[DFT (r2SCAN)] InAlP2 (P-4m2) with Mg on 3.12% of the In sites (3.4×10²⁰ cm⁻³), ordered alloy, periodic array of neutral dopants, at the undoped r2SCAN lattice, no spin-orbit coupling (remark: not checked against measurements): energy of the conduction valley at 0.21 of the way from Γ to Z relative to the band edge in the undoped host = 0.133 eV, doped-minus-undoped energy of the conduction valley at 0.21 of the way from Γ to Z relative to the conduction band edge = -0.004 eV, ER − Ec in the undoped host = 0.264 eV, change in the R-point conduction valley energy measured from the band edge due to doping = 0.005 eV
[HSE06 on r2SCAN geometries] InAlP2 (P-4m2) at a substitutional Ge doping level of 1.4×10²¹/cm³ (12.5% of In positions), ordered alloy, periodically repeated neutral dopants, lattice constants fixed at the undoped r2SCAN values, no SOC (remark: not checked against measurements): energy of the conduction valley at 0.21 of the way from Γ to Z relative to the band edge in the undoped host = 0.136 eV, ER − Ec in the undoped host = 0.327 eV